{"formula": "α-Ta", "case": "Re–vacancy pair, in the lowest form on its migration path", "xc": "r2SCAN", "remark": "the same calculation in PBEsol missed its lab check", "relaxation volume [Å³]": -12.2}
{"formula": "Pbca-ZrO2 (antipolar orthorhombic polymorph)", "case": "clamped to the polar phase's (101) plane at -2% biaxial strain, in its own lowest orientation", "xc": "HSE06 on r²SCAN+rVV10 geometries", "remark": "not checked against measurements", "calculated band gap [eV]": 5.50}